DFT (r2SCAN) predicts that Se substituting for Si at the 30° Shockley partial in Si (Fd3̄m, cubic) (Burgers vector 1/6⟨112⟩, line along ⟨110⟩, glide plane (111), core structure: glide set, with its core atoms paired along the line, one defect per 15.4 Å of line) has a shortest interatomic distance from Se in the bulk crystal (charge state +1) of 2.54 angstrom, a q_Löwdin(Se), bulk, defect charge +1 of 0.04 e and a Hirshfeld moment on the Se atom in the bulk crystal (q = +1) of 0.05 Bohr magnetons.